Computed values

According to PBEsol, Co2CuIn (P3m1) (remark: doubtful) has a spin polarization near the Fermi level of -50.84 %.
At the PBEsol level, BaPbZrHfO6 (Pmmm) shows an average volume per atom of 14 Å³ per atom.
According to PBE, PbSiGe2 (R3m) (-3% biaxial strain in the (11-20) plane, other dimensions held) (remark: doubtful: the k-mesh, or the interpolation on it, may be too coarse) has a density of states N(E) averaged over approximately EF ± 0.2 eV of 0.134 states/eV per atom.
At the PBE level, V2CN (P4/mmm) (-0.8% biaxial strain in the (110) plane) shows a unit cell dimension a of 2.919 Å, a lattice parameter c of 4.107 Å, a mass density of 6.071 g/cm³, an average nearest-neighbor distance of 2.052 Å, a minimum first-shell distance around N of 2.052 Å and a longest center-to-vertex distance in the N coordination polyhedron of 2.076 Å.